First-principles data

According to DFT-r2SCAN, an O atom (bonded to 1 In and 2 Ga; 2.70 Å from the defect) at an O vacancy holding two H (charge 0; as two H on metals; the missing O was bonded to 1 In, 1 Ga and 1 Zn; nearest metals Ga at 1.9 Å, Zn at 2.3 Å, In at 2.5 Å, Ga at 2.8 Å and Ga at 3.1 Å) in am-InGaZnO<sub>4</sub> (remark: such values missed their lab check; a learned potential made the glass; includes a lasting rearrangement of the glass) has a quadrupole coupling C_Q of ¹⁷O of 5.15 MHz and a field-gradient asymmetry η of 0.09.